LAK on r2SCAN geometries run on amorphous InGaZnO4 of low density (5.53 g/cm³), O atom (bonded to 3 In and 1 Zn at 2.03 to 2.21 Å), defect-free, quenched sample 2 (remark: such values missed their lab check; a learned potential made the glass) finished: ¹⁷O C_Q = 2.29 MHz